{"compound": "GaNaP", "space_group": "C2/m, #12", "method": "PET-OMat-S (machine-learned potential)", "G_VRH [GPa]": 18.60, "Young's modulus E in the Hill approximation [GPa]": 47.84, "Poisson's ratio (Hill)": 0.286, "longitudinal sound speed in the polycrystalline material [km/s]": 4.463, "transverse wave speed c_T in a polycrystalline solid [km/s]": 2.442, "θ_D^el [K]": 289.5}
{"compound": "CaAg2Br4", "space_group": "C2/m, #12", "method": "DFT-r2SCAN", "G_VRH [GPa]": 6.66, "Young's modulus E in the Hill approximation [GPa]": 18.18, "Poisson's ratio (Hill)": 0.365, "longitudinal sound speed in the polycrystalline material [km/s]": 2.628, "transverse wave speed c_T in a polycrystalline solid [km/s]": 1.212}